Computed values

Calculations on the Si adatom on the Ir/Si-terminated (010) surface of MnP-type IrSi (ideal cut) with RPBE + transition-state theory with r²SCAN vibrations (remark: the same calculation in r2SCAN missed its lab check on pure metals' adatoms; the perfect crystal would probably distort at 0 K; this ideal face wouldn't be stable in equilibrium; the crystal distorts easily, so it may depend on the cell; may not be converged with the cell's size) yield a log10 of the surface diffusion coefficient for mass transport times layer thickness, δD_s in cm³/s, at 100 °C across [100] for the stoichiometric crystal of -31.6, a log10 of the surface diffusion coefficient for mass transport times layer thickness, δD_s in cm³/s, at 300 °C across [100] for the stoichiometric crystal of -23.6 and a log10 of the surface diffusion coefficient for mass transport times layer thickness, δD_s in cm³/s, at 400 °C across [100] for the stoichiometric crystal of -21.4.
With PBEsol + transition-state theory with r²SCAN vibrations, we obtain for the Si vacancy on Ni/Si-terminated fluorite NiSi2(331) (ideal cut, lowest-energy termination) (remark: the same calculation in r2SCAN missed its lab check on pure metals' adatoms; which defect holds an off-stoichiometry is unsure; this ideal face wouldn't be stable in equilibrium) a common logarithm of the surface mass-transport product δD (cm³/s) for diffusion along [1̄10] in stoichiometric material at 100 °C of -37.7, a common logarithm of the surface mass-transport product δD (cm³/s) for diffusion along [1̄10] in stoichiometric material at 300 °C of -27.6 and a common logarithm of the surface mass-transport product δD (cm³/s) for diffusion along [1̄10] in stoichiometric material at 400 °C of -24.8.